Calculated properties

[GGA-PBEsol] tetragonal C1 Hf1 Si1 Zr1(110) surface [P4/mmm], slab thickness = 10.0 Å: surface energy γ = 1.07 J/m^2
[r²SCAN+rVV10] ScIrO4 [P21/c], (001) surface, 7.0 Å film: EA = 5.77 eV